DFT results

Crystal  System  Functional  Remark  Stable charge with the Fermi level at the VBM of GaN [e]  Stable charge with the Fermi level at the CBM of GaN [e]
C_Ga near the interface of the SiO₂-capped polar faces of GaN  3.7 Å deep in GaN, interface 1, Ga-face (0001) GaN/SiO₂  r2SCAN meta-GGA  one site in one model; shallow levels aren't counted  1  0.00
Si on Ga's site with added H near the interface of Al2O3 on GaN(0001)  3.5 Å into the GaN from interface 1, the Ga face, (0001), of GaN against Al2O3  TASK  one site in one model; shallow levels aren't counted; the passivant doesn't stay bonded at the defect; its depth differs with its charge  2  0.00
C on Ga's site with added H near the interface of Si3N4 on the polar faces of GaN  0.5 Å deep in GaN, interface 1, Ga-face (0001) GaN/Si₃N₄  HISS  one site in one model; shallow levels aren't counted; includes a wider rearrangement of the stack  2  -2
an N vacancy near the interface of Al2SiO5 on GaN(0001)  1.5 Å into the GaN from interface 1, the Ga face, (0001), of GaN against Al2SiO5  HSE06 hybrid DFT  one site in one model; shallow levels aren't counted; the defect moves or rebonds away from this site; includes a wider rearrangement of the stack  3  -1
an O vacancy with added 2 H near the interface of HfO2 on GaN(0001)  0.8 Å into the amorphous HfO2 from interface 1, the Ga face, (0001), of GaN against HfO2  HSE06 hybrid DFT  one site in one model; shallow levels aren't counted; the passivant doesn't stay bonded at the defect; includes a wider rearrangement of the stack  4  0.00
N vacancy near the heterointerface of Al₀.₅Ga₀.₅N grown pseudomorphically on GaN(0001)  interface 1: Ga-polar GaN(0001) against Al₀.₅Ga₀.₅N, site 1.6 Å into GaN with 4 Ga neighbours  HISS  one site in one model; shallow levels aren't counted  3  -1